Sr5Si2N6 (C2/c, No. 15) by r2SCAN + spin-orbit coupling → intrinsic carrier conc. (T = 900 K) 1.1e+15 per cm³
GeSeS (P2_1/c, No. 14) by r2SCAN + spin-orbit coupling → intrinsic carrier conc. (T = 900 K) 1.2e+15 per cm³
TaO2 (I41/a) by r2SCAN + spin-orbit coupling (remark: The undoped crystal's own electrons and holes change the coefficient by 10 μV/K or more up to 10¹⁹ per cm³ at 600 K and up to 10²⁰ at 900 K, and the second set's often at heavier doping and lower temperature too. Those values, of which some even have their sign reversed, hang on the gap, and on giving electrons and holes the same relaxation time. r2SCAN usually makes a gap too narrow. HSE06 gives these bands a gap of 1.32 eV; The holes are so heavy that they may hop rather than move in bands, which the calculation assumes) → intrinsic carrier conc. (T = 300 K) 8.3e+14 per cm³
YCuO3 (Pbcm) by r2SCAN + spin-orbit coupling (remark: The undoped crystal's own electrons and holes change the coefficient by 10 μV/K or more up to 10¹⁸ per cm³ at 900 K, and the second set's often at heavier doping and lower temperature too. Those values hang on the gap, and on giving electrons and holes the same relaxation time. r2SCAN usually makes a gap too narrow) → intrinsic carrier conc. (T = 600 K) 2.3e+15 per cm³